Simulation summary

* Lu$_{2}$SrO$_{4}$ in Cmcm, No. 63, calcium at the strontium position, substituted fraction x = 1/4: r2SCAN energy of substitution -0.14 eV
* TaSmNaKO$_{5}$ in P4/nmm, No. 129: r2SCAN net magnetic moment μ 0.56 Bohr magnetons per atom
* VMoS$_{3}$Te in P3m1, No. 156, iron at the molybdenum position (3-fold site), substituted fraction x = 1/6: PBEsol+DMFT largest long-lived d-shell local moment in the paramagnetic state 0.722 μB, largest equal-time local magnetic moment of any d shell 1.959 μB
* Zn$_{3}$BeSe$_{4}$(11$\bar{2}$0) slab in R3m, No. 160, 7.8 Å thin film: PBEsol conduction band minimum below the vacuum level 3.56 eV
* Sn$_{3}$Cu$_{2}$Au in P$\bar{3}$m1, No. 164, neutral interstitial gold, 36-site supercell: r2SCAN displacement d$_{max}$ of the most displaced host atom 0.380 Å
* WMo2S3Te3 in Cm, sheet, 1 layer: r2SCAN+D3(BJ) computed minimum direct band gap 1.444 eV
* BaSrPt2Ga2 in P-3m1: PET-OMAD-S (machine-learned potential) bulk modulus K 59 GPa
* NaIBr$_{3}$(1 0 0) slab in P$\bar{1}$, No. 2, 11.1 Å thin film: HSE06 ionization potential (IP) 7.04 eV
* NbNi2Sn, (110) film, about 11 Å thick, with Ge for the outermost Sn: r2SCAN average DOS within approximately ±0.2 eV of the Fermi level 0.584 states/eV per atom
* NiPt$_{2}$Mg in I4/mmm, No. 139: EAM (force field) (remark: doubtful: it relaxed to a cell whose proportions differ from the given one's by over 8%) mean atomic volume 14.9 Å³ per atom
* CoRuY$_{2}$, slab model of the (110) surface, about 7 Å thick, with copper in place of the outermost cobalt: PBEsol vacuum work function 3.72 eV
* BiScO$_{3}$(1 0 0) slab in Pnma, No. 62, 8.8 Å thin film: mBEEF ionization potential (IP) 5.83 eV
* Sb$_{6}$Se$_{6}$Te$_{2}$S in Cm, No. 8: HSE06+D3 mean atomic volume 28.0 Å³ per atom
* Ir$_{4}$YGe$_{6}$(0 0 1) slab in I$\bar{4}$2m, No. 121, 8.9 Å thin film: r2SCAN vacuum work function 4.89 eV
* InFe$_{2}$Ti$_{3}$ in P4/mmm, No. 123: BEEF-vdW average DOS within approximately ±0.4 eV of the Fermi level 0.753 states/eV per atom
* Pt$_{4}$Rh$_{3}$Cr$_{2}$(0 0 1) slab in C2/m, No. 12, 7.6 Å thin film: LDA (remark: not the ground state) net magnetic moment μ 0.35 Bohr magnetons per atom
* ZnAgAsO$_{4}$(1 0 0) slab in I$\bar{4}$, No. 82, 7.5 Å thin film: MACE-MPA-0+D3(BJ) (machine-learned potential) E$_{surf}$ 0.82 J/m²
* Cr$_{5}$BSi$_{3}$ in P6$_{3}$/mcm, No. 193, niobium at the chromium position (8-fold site), substituted fraction x = 1/20: PBEsol unit cell dimension a 6.964 Å, c lattice constant 4.711 Å, ⟨d$_{NN}$⟩ (dopant site, 8-fold coordination) 2.500 Å, relative change in volume per atom 2.255 %
* BaWN3 in C2/m, (110) surface, 14.9 Å film: PBEsol ionization potential (IP) 2.69 eV
* Pd$_{4}$InSb$_{3}$, slab model of the (010) surface, ≈11-Å-thick layer with the outermost Sb substituted by Bi, indices in the ordered crystal's lattice basis: HSE06 (remark: doubtful) average DOS within approximately ±0.2 eV of the Fermi level 0.404 states/eV per atom
* Ag12CuIn3 in P4/mmm, neutral In vacancy (site 1 of 2), 32-atom cell: HSE03 average DOS within approximately ±0.4 eV of the Fermi level 0.262 states/eV per atom
* hawleyite (CdS), chromium at the cadmium position, substituted fraction x = 1/16: LDA (remark: doubtful: it includes the strain energy of another functional's geometry) energy of substitution 1.53 eV
* Zn$_{5}$CdO$_{6}$ in P31m, No. 157, neutral cadmium-on-zinc antisite defect (site 2 of 2), 36-atom supercell, elemental reference states: PBEsol E$_{f}$ 1.02 eV
* Rh$_{3}$PdCa$_{2}$Ge$_{2}$P$_{2}$ in C2, No. 5: r2SCAN average DOS within approximately ±0.4 eV of the Fermi level 0.508 states/eV per atom, energy relative to the composition-weighted average of CaRh$_{2}$GeP and CaPd$_{2}$GeP in their I4mm forms 20.33 meV per atom